DFT results

Crystal & Symmetry & System & Functional & Result \\
\hline
Li2Mg2NiIrSn2 & P-4m2 & 193Ir Mössbauer spectrum & r²SCAN & chemical isomer shift of Ir relative to iridium metal -0.16 mm/s \\
monoclinic Ca2RhIrO6 & #12 & 193Ir Mössbauer effect & r²SCAN & chemical isomer shift of Ir relative to iridium metal -0.44 mm/s \\
CaIrGe2Si & I4mm & 193Ir Mössbauer spectrum & r²SCAN & chemical isomer shift of Ir relative to iridium metal 0.51 mm/s \\
Ca2MnIr2 & C2/c & 193Ir Mössbauer spectrum & r²SCAN & chemical isomer shift of Ir relative to iridium metal 1.90 mm/s \\
hexagonal Hf3Co2IrGa3 & #189 & 193Ir Mössbauer effect & r²SCAN & chemical isomer shift of Ir relative to iridium metal 0.45 mm/s \\
cubic Nb6RuIr & #200 & 193Ir Mössbauer effect & r²SCAN & chemical isomer shift of Ir relative to iridium metal 1.71 mm/s; quadrupole splitting ΔE_Q of Ir 0.00 mm/s \\
cubic YMgRhIr & #216 & 193Ir Mössbauer effect & r²SCAN & chemical isomer shift of Ir relative to iridium metal 0.52 mm/s; quadrupole splitting ΔE_Q of Ir 0.00 mm/s \\
monoclinic Sr2Ir(OH)8 & #14 & 193Ir Mössbauer effect & r²SCAN & chemical isomer shift of Ir relative to iridium metal -1.08 mm/s \\
monoclinic Y2NiIr2 & #15 & 193Ir Mössbauer effect & r²SCAN & chemical isomer shift of Ir relative to iridium metal 1.87 mm/s \\
tetragonal VNiIrGa & #119 & 193Ir Mössbauer effect & r²SCAN & chemical isomer shift of Ir relative to iridium metal 0.72 mm/s \\
orthorhombic Sc3IrAg & #63 & 193Ir Mössbauer effect & r²SCAN & chemical isomer shift of Ir relative to iridium metal 1.92 mm/s \\
cubic MnIr2Zn & #225 & 193Ir Mössbauer effect & r²SCAN & chemical isomer shift of Ir relative to iridium metal -0.39 mm/s \\